{"formula": "amorphous InGaZnO4 of low density (4.75 g/cm³)", "case": "O atom (bonded to 1 Ga and 2 Zn at 1.81 to 1.99 Å), defect-free, quenched sample 3", "xc": "r²SCAN with semicore states", "remark": "such values missed their lab check; a learned potential made the glass", "quadrupole coupling C_Q of ¹⁷O [MHz]": 5.64}